First-principles data

Compound; Case; Method; Remark; log10 of the net turnover frequency in s⁻¹ at 150 °C, neglecting competing reactions; log10 of the net turnover frequency in s⁻¹ at 250 °C, neglecting competing reactions; log10 of the net turnover frequency in s⁻¹ at 350 °C, neglecting competing reactions; log10 of the net turnover frequency in s⁻¹ at 450 °C, neglecting competing reactions
a-SiO₂ with an OH site density of 4.1 sites/nm²; reaction O-H* + Ru(C6H6)(chd) → O-Ru(chd)(C6H6·H)* (Ru(C6H6)(chd) = (benzene)(1,3-cyclohexadiene)ruthenium), A = 1.45 nm², P = 10 Pa; transition-state theory on optB88-vdW//r2SCAN+rVV10; "r2SCAN+rVV10 missed its lab check on sticking probabilities; a lower path may exist; one patch of a glass that a learned potential made; the product can fall back, so it assumes a further step that takes 1 s; the slab has a lower form; with estimated vibrations"; -11.7; -12.1; -12.6; -12.9